Crystal; Space group; Method; Electronic DOS in a window of about ±0.2 eV centered on the Fermi energy [states/eV per atom]; Average electron speed at the Fermi level [10⁵ m/s]
ZrMoC2; R-3m; LAK; 0.297; 5.346